Simulation summary

At the r²SCAN level, the point defect P$_{N}$ (site 2 of 3) in monoclinic Ti$_6$V$_2$CN$_3$ (No. 8) (16.7% P) shows a density of states within about 0.4 eV of the Fermi level of 0.633 states/eV per atom.

At the rev-vdW-DF2 level, the neutral point defect Va$_{Ge}$ (next to 3 Co and 6 Mn) in trigonal MnCoGe (No. 157) (27-atom cell, from the pure elements) (remark: doubtful: it includes the strain energy of another functional's geometry) shows a formation energy of 2.47 eV.

At the GGA-PBEsol level, the point defect W$_{Sb}$ (site 1 of 2) in triclinic Y$_6$Bi$_2$Sb$_3$Te (No. 2) (1 in 9) shows a density of states within about 0.4 eV of the Fermi level of 0.329 states/eV per atom.

At the HSE level, orthorhombic Rh$_6$Zn$_5$B (001) (No. 71) (18.4 Å film) (remark: doubtful: it includes the strain energy of another functional's geometry) shows a surface energy of 1.66 J/m2.

According to GGA-PBEsol, the point defect Cu$_{Au}$ (5-fold site) in orthorhombic La$_2$IrAu$_3$Ga$_4$ (No. 21) (1 in 9) has a lattice constant a of 6.128 Å, a lattice constant b of 6.098 Å, a lattice constant c of 10.46 Å, a mean distance from the doped site to its 5 nearest neighbours of 2.438 Å and a change in volume per atom of -1.280 %.

According to GGA-PBEsol, the point defect Pb$_{Y}$ (site 2 of 2) in h-yttrium indium oxide (1 in 6) has a net spin moment of the cell of 0.938 μB and a largest spin moment on one atom of 0.225 μB.

At the TM level, cubic Ti$_6$Al$_2$N (No. 225) shows a density of states within about 0.4 eV of the Fermi level of 1.052 states/eV per atom.

At the r²SCAN level, the point defect As$_{Ge}$ (5-fold site) in tetragonal ZrNi$_2$Ge$_3$ (No. 139) (1 in 12) shows a lattice constant a of 3.922 Å, a lattice constant c of 23.83 Å, a mean distance from the doped site to its 5 nearest neighbours of 2.315 Å and a change in volume per atom of -0.122 %.

At the GGA-PBEsol level, a (110) surface slab of IrRh$_4$ (about 8 Å thick ({210} on the underlying cubic axes), with Cu for the outermost Rh) shows a mean distance to the nearest neighbour of 2.561 Å, a height between the outermost atoms of 7.207 Å and a distance from a replaced site to the nearest atom of the rest of the film of 2.520 Å.

According to HSE, a (001) surface slab of Fe$_5$Co$_6$Al (about 12 Å thick ({110} on the underlying cubic axes)) has a theoretical band gap of 0.00 eV.

At the OFR2 level, Rh substituting for Cr in L12 CrPt3 (Pm-3m) (1 in 8) (remark: doubtful: it includes the strain energy of another functional's geometry) shows a substitution energy of 1.34 eV.

According to SOGGA, tetragonal Pd$_4$Ag$_5$ (No. 139) (remark: doubtful: it includes the strain energy of another functional's geometry) has a formation energy of -0.02 eV/atom.

At the GGA-PBEsol level, Sc2Hf2N3 (C2/m) shows an elastic Debye temperature of 540.8 K.

According to MACE-MPA-0 (machine-learned potential), HfLiAu3Hg (Cm) has a formation energy of -0.32 eV/atom.

At the r²SCAN level, the (100) surface of Co3Si (I4/mmm) (5.3 Å film) shows a magnetic moment of 1.17 μB/atom.

According to HSE12s, monoclinic BaAg$_2$SiS$_2$Te$_2$ (100) (No. 5) (10.7 Å film) has an electron affinity of 3.52 eV.

According to HSE, orthorhombic Ti$_2$TaGe$_6$ (001) (No. 21) (13.5 Å film) has a theoretical band gap of 0.00 eV.

At the MEAM (force field) level, rhombohedral Mn$_3$Fe$_5$ (No. 166) (remark: not the ground state) shows a shear modulus (Hill average) of 40.92 GPa, a Young's modulus (Hill average) of 113.0 GPa, an elastic constant C11 of 235.9 GPa, an elastic constant C12 of 128.2 GPa, an elastic constant C13 of 108.6 GPa and an elastic constant C33 of 253.8 GPa.

At the r²SCAN level, a neutral Al vacancy in Ni5AlAs (P4/mmm) (28-atom cell) shows a density of states within about 0.4 eV of the Fermi level of 0.857 states/eV per atom.

According to r²SCAN, the neutral point defect Cu$_{Ti}$ in tetragonal TiCu$_2$Ge (No. 123) (32-atom cell, from the pure elements) has a formation energy of 1.84 eV.

According to r2SCAN-L, hexagonal LaRhP (No. 194) has a density of states within about 0.4 eV of the Fermi level of 0.796 states/eV per atom.

At the r²SCAN level, a (001) surface slab of Ir$_2$O$_2$F$_3$ (about 11 Å thick (on the ordered crystal's own axes), with Cl for the outermost F) (remark: doubtful) shows a work function of 6.50 eV.

At the r²SCAN level, orthorhombic SrScAgTe$_3$ (No. 63) shows a median energy of the optical transitions of 3.823 eV.

At the r²SCAN level, the point defect K$_{Zr}$ (site 1 of 4) in trigonal Zr$_5$Te$_6$ (No. 164) (1 in 15) shows a substitution energy of 1.53 eV.